Ir(111)-(2×2) with 0.25 ML of O in fcc sites, surface Ir atom (bonded to 9 Ir, and to C of the adsorbate; 1.2 Å below the adsorbate-free surface's top heavy atom) beside the adsorbed product of the step RuCp2 → Ru(C5H5)* + C5H5*, surface coverage 0.98 nm⁻² / r2SCAN on r2SCAN+rVV10 geometries (remark: the product may have lower forms) / ground-state partial charge on Ir from Bader analysis 0.11 e / final-state Bader charge of Ir, including the core-hole charge -0.07 e